{"formula": "step NH* + O* → OH* + N* on the (211) facet of Rh", "xc": "r²SCAN+rVV10//rev-vdW-DF2", "remark": "not checked against measurements; the slab's lower magnetic state isn't used", "surface reaction energy ΔE, each adsorbate in its own cell [eV]": -0.35}
{"formula": "OH⁻-induced splitting of Ga(OH)₂(H₂O)-PH₂ (GaP model cluster) at its Ga–P bond under aqueous conditions", "case": "2 further explicit waters, etchant at 1 mol/L, an alternative to the lowest path found, hydrolysis", "xc": "ωB97M-V/SMD//B3LYP-D4", "remark": "this method missed its lab check; the metal has fewer neighbors than in many solids, so may react far more easily than its film; the metal may hold too few waters; ωB97M-V's barriers on metals are below measured ones", "ΔG‡(25 °C, largest rise from reactants or any earlier minimum) [kJ/mol]": 108.3}